r²SCAN on HSE06 geometries gives Pd on Ga's site in zinc-blende GaAs in F-43m (charge 0, spin 3/2, about Td symmetry, nucleus: Pd with 4 As at 2.45 to 2.46 Å, part of the defect and with the most spin) (remark: transition-metal guests' couplings missed their lab check; the ground state is unsure; the orbital term is left out, and may be large) an axial term (A∥ − a)/2 of the hyperfine interaction with the palladium-105 nucleus of 0.00 MHz. r²SCAN on HSE06 geometries gives a Pd-on-Ga substitution (PdGa) in GaN (charge 0, spin 3/2, about C3v symmetry, nucleus: Pd with 4 N at 2.09 Å, part of the defect and with the most spin) (remark: transition-metal guests' couplings missed their lab check; the orbital term is left out, and may be large) an axial term (A∥ − a)/2 of the hyperfine interaction with the palladium-105 nucleus of 0.15 MHz.